First-principles data

formula & symmetry & case & functional & remark & result \\
\hline
cubic double perovskite barium zinc tungstate(1 0 0) slab & - & - & r2SCAN+rVV10 & - & surface energy σ 1.40 J/m² \\
BaAuGa & P63/mmc & - & LDA & - & density ρ 8.55 g/cm³; formation energy with respect to competing phases 69 meV/atom; total density of states (TDOS) at E$_{F}$ 0.70 per eV per atom \\
orthorhombic Ni$_{5}$PbSc$_{12}$ & Immm & - & r2SCAN & the magnetic order is undecided & total magnetic moment per atom 0.05 μB/atom \\
tetragonal HgLi$_{8}$(1 0 1) slab & I4/mmm & - & r2SCAN & - & surface energy σ 0.55 J/m² \\
orthorhombic Ba$_{5}$Bi$_{2}$Pb & Cmcm & - & r2SCAN & - & particle elongation (Gibbs–Wulff construction) 1.03; Wulff shape flatness 1.252; largest {hkl} Wulff area fraction 24 %; weighted surface energy of the Wulff shape 0.47 J/m²; formation energy at a particle size of 5 nm -0.838 eV per atom; sphericity Ψ of the equilibrium particle shape 0.96 \\
hexagonal Ga$_{3}$Nd(30$\bar{3}$1) slab & P6$_{3}$/mmc & - & r2SCAN & - & WF 3.65 eV \\
HgCd3Se4 & P-43m & - & the study of doping limits (r2SCAN+rVV10, against HSE06's band edges) & - & depth of the n-type pinning level below the bottom of the conduction band -0.57 eV; VBM-referenced Fermi energy at the hole-doping limit -0.10 eV \\
Y3U2O10 & C2/m & - & r2SCAN+rVV10 & - & formation energy -3.81 eV per atom \\
monoclinic Cl$_{3}$CsOsRe$_{2}$Se$_{4}$ & Cc & - & r2SCAN+rVV10 & - & density ρ 6.27 g/cm³; formation energy with respect to competing phases -6 meV/atom; atomisation energy per atom 4.59 eV per atom \\
rhombohedral Dy$_{2}$SSe(01$\bar{1}$2) slab & R3m & - & r2SCAN+rVV10 & - & surface energy σ 1.14 J/m² \\
BaPd3Cu2 & P6/mmm & (21-31) surface & r2SCAN+rVV10 & - & WF 3.82 eV \\
1T-titanium(IV) selenide & P$\bar{3}$m1 & - & r2SCAN+D4 & - & shear modulus 23 GPa; Young's modulus of elasticity 56 GPa \\
Nd2SiP & Cmcm & (111) surface & the study of adsorption in HSE06+D4 (starting from r2SCAN's structures) & - & O* adsorption energy ΔE$_{ads}$ (hybrid DFT, HSE06+D4) -1.75 eV; S* adsorption energy ΔE$_{ads}$ (hybrid DFT, HSE06+D4) -2.49 eV; oxygen adsorption energy minus sulfur adsorption energy using HSE06 with the D4 dispersion correction 0.733 eV \\
Li2TeS3 & P21/c & (011) surface & r2SCAN+rVV10 & - & surface energy σ 0.33 J/m² \\
monoclinic CdCu$_{2}$GeSTe$_{3}$ & Cm & - & the study of doping limits (r2SCAN, against HSE06's band edges) & - & depth of the n-type pinning level below the bottom of the conduction band 0.27 eV; VBM-referenced Fermi energy at the hole-doping limit -0.10 eV \\
L-LiO$_{8}$Ta$_{3}$ & - & point defect Rh$_{\mathrm{Ta}}$ & r2SCAN, against HSE06's band edges & - & donor level below the CBM 3.72 eV; acceptor level position above E$_{v}$ 1.99 eV; depth of the defect's deepest level from the nearer band edge 2.54 eV \\